- gas-phase negative ion formation via e⁻ + CaH2 → CaH + H⁻: r2SCAN-D4//ωB97X-D3(BJ) (remark: not checked against measurements) thermochemical threshold E_th(0 K) 1.77 eV
- fragmentation of a free PdCl molecule into Pd⁺ + Cl⁻ by inelastic electron scattering: r2SCAN-D4//ωB97X-D3(BJ) (remark: not checked against measurements) thermochemical threshold E_th(0 K) 7.98 eV
- the gas-phase dissociative ionization e⁻ + RuFCl3 → RuCl3 + F⁺ + 2 e⁻: CCSD(T)//ωB97X-D3(BJ) (remark: not checked against measurements; some of this molecule's thresholds have a large triples correction; a ground state's spin is unsure) thermochemical threshold E_th(0 K) 20.51 eV
- the gas-phase dissociative electron attachment e⁻ + BOBr → BBr + O⁻: ωB97M-V//ωB97X-D3(BJ) (remark: not checked against measurements) thermochemical threshold E_th(0 K) 6.84 eV
- gas-phase dissociative ionization e⁻ + SnF4(NHMe2) → SnF3(NHMe2)⁺ + F + 2 e⁻: ωB97M-V//ωB97X-D3(BJ) (remark: not checked against measurements) thermochemical threshold E_th(0 K) 12.16 eV
- gas-phase negative ion formation via e⁻ + GeF2(NH2) → GeF(NH2) + F⁻: CCSD(T)//ωB97X-D3(BJ) (remark: not checked against measurements) thermochemical threshold E_th(0 K) -0.23 eV
- H-atom loss on electron ionization of gaseous SiH3(NCO) (products: SiH2(NCO)⁺ + H + 2 e⁻): B2GP-PLYP-D3(BJ)//ωB97X-D3(BJ) (remark: not checked against measurements) thermochemical threshold E_th(0 K) 11.35 eV
- gas-phase dissociative ionization e⁻ + AuMe(PF3) → Au(PF3) + CH3⁺ + 2 e⁻: B2GP-PLYP-D3(BJ)//ωB97X-D3(BJ) (remark: not checked against measurements) thermochemical threshold E_th(0 K) 13.12 eV
- gas-phase electron-impact dissociative ionization IrHF3 + e⁻ → H⁺ + IrF3 + 2e⁻: r2SCAN-D4//ωB97X-D3(BJ) (remark: not checked against measurements) thermochemical threshold E_th(0 K) 16.15 eV
- gas-phase electron-impact dissociative ionization CH3CHF2 + e⁻ → F⁺ + CH3CHF + 2e⁻, parent molecule: 1,1-difluoroethane: r2SCAN-D4//ωB97X-D3(BJ) thermochemical threshold E_th(0 K) 22.53 eV
- dissociative electron attachment to gas-phase SeCl4 yielding SeCl3⁻ + Cl: r2SCAN-D4//ωB97X-D3(BJ) (remark: not checked against measurements) thermochemical threshold E_th(0 K) -1.87 eV
- the gas-phase dissociative ionization e⁻ + Hf(NMe2)2 → Hf(NMe2)⁺ + NMe2 + 2 e⁻: CCSD(T)//ωB97X-D3(BJ) (remark: not checked against measurements; spin-contaminated) thermochemical threshold E_th(0 K) 9.99 eV
- gas-phase dissociative ionization e⁻ + AlF3(OMe2) → AlF2(OMe2)⁺ + F + 2 e⁻: CCSD(T)//ωB97X-D3(BJ) (remark: not checked against measurements) thermochemical threshold E_th(0 K) 13.18 eV
- gas-phase dissociative electron attachment e⁻ + SeH(OiPr) → Se(OiPr)⁻ + H: ωB97M-V//ωB97X-D3(BJ) (remark: not checked against measurements) thermochemical threshold E_th(0 K) 1.09 eV
- electron-impact ion-pair formation from gas-phase MoO2ClBr giving MoOClBr⁺ and O⁻: PBE0-D3(BJ)//ωB97X-D3(BJ) (remark: not checked against measurements) thermochemical threshold E_th(0 K) 13.55 eV
- VS(g) + e⁻ → V(g) + S⁻(g): PBE0-D3(BJ)//ωB97X-D3(BJ) (remark: not checked against measurements; a ground state's spin is unsure) thermochemical threshold E_th(0 K) 2.64 eV